r2SCAN gives an O atom (bonded to 2 In, 1 Ga and 1 Zn at 1.89 to 2.25 Å) in amorphous phase of InGaZnO4 (3 K/ps quench) (quenched, defect-free, sample ID 8) (remark: such values missed their lab check; a learned potential made the glass) a ¹⁷O C_Q of 1.64 MHz and an EFG asymmetry parameter η of 0.62.